First-principles data

According to HSE06 ΔSCF on r²SCAN+rVV10 geometries, a surface As atom (bonded to 3 Ga, and to Ga of the adsorbate; 0.2 Å below the adsorbate-free surface's top heavy atom) beside intact adsorbed GaEt3 on bare, unpassivated (110) GaAs (coverage 0.74 × 10¹⁴ cm⁻²) (remark: its lab check passed, but had no case like this; at best metastable, as a reacted form is lower) has an As 3d5/2 core-level shift with respect to the substrate line of 0.02 eV.